Calculated properties

DD-PBE0 on HSE06 geometries gives the complex formed by a substitutional boron impurity at the gallium site and a substitutional lithium impurity at the gallium site in GaN (charge -1, spin 1/2, about C1 symmetry, nucleus: Ga with 4 N at 1.93 to 2.00 Å, 4.38 Å from the atom with the most spin) (remark: the isotropic part lacks core polarization) a gallium-69 contact hyperfine constant of 27.8 MHz and an anisotropic part (A∥ − a_iso)/2 of the ⁶⁹Ga hyperfine interaction of 7.31 MHz.
r²SCAN gives a silicon monovacancy near the interface of Si3N4 with the (001) face of silicon (5.4 Å into the Si from interface 1, at a site bonded to 4 Si, Fermi level at the VBM of Si, against Si) (remark: one site in one model; not checked against measurements) a formation energy, charge state +2 of 3.68 eV, a formation energy, charge state +1 of 3.38 eV, a formation energy, charge state 0 of 3.17 eV, a formation energy, charge state -1 of 3.86 eV and a formation energy, charge state -2 of 4.75 eV.
transition-state theory on r²SCAN+rVV10 predicts that the reaction Si-O + CH3OH → Si-OCH3 + H-O of one molecule with one Si-O bond in non-crystalline Si2N2O (at one 1.63 Å bond picked for a low transition state and for a low product, with the attacked Si bonded to 3 O and 1 N, and the leaving O to 2 Si at an angle of 120° to the bond) (remark: not checked against measurements; a learned potential made the glass; the attacked bond doesn't fully break; no tunnelling or back reaction) has a log₁₀(k0/s⁻¹) at 900 °C, with the zero-point term absorbed into the prefactor k0 of 13.5.
optB88-vdW//rev-vdW-DF2 gives the reaction MoO2(acac)2* → MoO(acac)2* + O* on Mo(110) precovered with 9.1 CO per nm² (1.75 nm² cell, acac: acetylacetonate) (remark: the same calculation in rev-vdW-DF2 missed its lab check on clean surfaces' barriers; the barrier may be too high, as the path starts above the reactants' lowest state; it binds differently on the clean surface) a difference in gas-referenced transition-state energy between the covered and clean surfaces (covered − clean) of 2.46 eV.
binary-encounter-Bethe (BEB) theory on G0W0 levels//ωB97X-D3(BJ) gives gaseous Co(EtCp)2 (name: bis(ethylcyclopentadienyl)cobalt) (remark: not checked against measurements) a peak total electron-impact ionisation cross-section of 40.6 Å² and an electron energy at the peak of the ionisation cross section of 76 eV.
r²SCAN predicts that an O atom (bonded to 2 In and 2 Ga; 3.78 Å from the defect) at interstitial H (charge +1; as a hydroxyl; nearest metals Ga at 2.3 Å, Ga at 2.4 Å, Ga at 2.7 Å, Ga at 2.8 Å and In at 2.9 Å) in a-InGaO (In:Ga = 1:1) (remark: not checked against measurements; a learned potential made the glass; without the cell's charged background, about 0.2 eV higher per unit of positive charge; with the core hole its sign may differ) has an O 1s binding energy shift in the initial-state approximation, relative to the O mean in the pristine film of 1.09 eV and an O 1s BE shift (initial state only, same atom, defective minus pristine) of 0.25 eV.
HSE06-D3(BJ)//r²SCAN+rVV10 predicts that the reaction TiCl3* → TiCl2* + Cl* (further dissociation; following TiCl4 → TiCl3* + Cl*; the grafted Ti is bonded to two O of the surface) on bare ZrO2(-111) in the monoclinic phase (1.33 nm² cell) (remark: not checked against measurements) has a ΔrE of -0.16 eV.
optB88-vdW//rev-vdW-DF2 gives dissociation of adsorbed Si2Cl6 into 2 adsorbed SiCl3 on the Si-terminated NiSi2(111) surface precovered with 15.6 Si per nm² (1.15 nm² cell) (remark: the same calculation in rev-vdW-DF2 missed its lab check on clean surfaces' barriers; a lower path, on which other bonds change too, may exist; only an estimate, as no saddle converged; further bonds break past the saddle) a forward barrier Ea,fwd, referenced to the adsorbed reactant of 2.12 eV and a saddle-point energy with respect to the gaseous reactant of 1.51 eV.